First-principles data

Task: estimate the B3LYP-D4/C-PCM with no outer waters result for [Cu(CN)2(H2O)2]- in aqueous media (roughly seesaw, singlet, ligand bound by 2 C; ligand, in any protonation state: cyanide).
Answer: O–H bond length for the most positively charged H 0.970 Å, ZPE 158.2 kJ/mol and number of atoms directly bonded to the copper atom 4

Task: estimate the r²SCAN-D4//ωB97X-D3(BJ) result for cleavage of the AsO2–Br bond in gas-phase AsO2Br (remark: not checked against measurements).
Answer: 0 K bond dissociation energy 2.10 eV